Task: estimate the RPBE//r2SCAN+rVV10 result for the reaction O(g) → O(surface) on Ge(110), with one H on each top Ge atom, after adsorbing 1.5 O per nm² (1.36 nm² cell) (remark: r2SCAN+rVV10 missed its lab check on metals).
Answer: integral reaction energy at this coverage, averaged from zero coverage -5.24 eV